hexagonal Au2ScMgSi2 (#187), (11-20) surface, 8.4 Å film
functional: r²SCAN
mean distance to the nearest neighbour: 2.568 Å
distance between the film's outermost nuclei: 6.496 Å
shortest distance between two atoms: 2.473 Å

monoclinic Al2S2Se (#12)
functional: vdW-DF-cx
remark: doubtful: it includes the strain energy of another functional's geometry
formation energy: -1.08 eV per atom